{"compound": "BAs", "space_group": "F-43m", "system": "P_B at the B core of the 90° Shockley partial dislocation, Burgers vector 1/6⟨112⟩, line along ⟨110⟩, glide plane (111), core structure: glide set, with the double-period reconstruction, one defect per 13.5 Å of line", "method": "dielectric-dependent r2SCAN hybrid on r2SCAN geometries", "remark": "the same calculation in r2SCAN missed its lab check in Si; includes the potential of a charged line, which depends on the cell", "segregation energy to the dislocation for charge state +2, sign chosen so that positive means attraction [eV]": 2.45}
{"compound": "SiC", "space_group": "F-43m", "system": "Sc_Si at the Si core of the 30° Shockley partial dislocation, Burgers vector 1/6⟨112⟩, line along ⟨110⟩, glide plane (111), core structure: glide set, with its core atoms paired along the line, one defect per 12.3 Å of line", "method": "dielectric-dependent r2SCAN hybrid on r2SCAN geometries", "remark": "the same calculation in r2SCAN missed its lab check in Si", "dislocation binding energy with the Fermi level at the middle of the band gap, positive if attractive, defect charge -1 in the bulk and +1 at the dislocation core [eV]": 1.67}